PBEsol+U run on ordered MgS0.2Te0.8 (R3m) finished: mh* (harmonic average over directions) = 0.461 m_e
GW (G₀W₀@r2SCAN) run on ScGa2AlN4 (Cmmm), +1% biaxial strain in the (010) plane finished: calculated minimum vertical band gap = 1.555 eV